{"formula": "zinc-blende InAs", "sg": "F-43m", "case": "Na on In's site", "xc": "r²SCAN+rVV10", "remark": "this charge state isn't settled", "Q_Bader(Na), q = 0 [e]": 0.80}
{"formula": "alpha-GeTe", "sg": "R3m", "case": "substitutional Na impurity at the Ge site (Na_Ge)", "xc": "r²SCAN+rVV10", "Q_Bader(Na), q = -1 [e]": 0.82}
{"formula": "ordered Hf0.5Zr0.5O2", "sg": "P-1", "case": "substitutional Na impurity at the Hf site (Na_Hf), ordered phase of the alloy", "xc": "r2SCAN", "remark": "this charge state isn't settled", "Q_Bader(Na), q = +1 [e]": 0.86, "Q_Bader(Na), q = -1 [e]": 0.87, "Q_Bader(Na), q = -3 [e]": 0.87}